Calculated properties

* TeS₂ (tellurium disulfide) [C2, No. 5]: r2SCAN+rVV10 mean atomic volume 27.5 Å^3/atom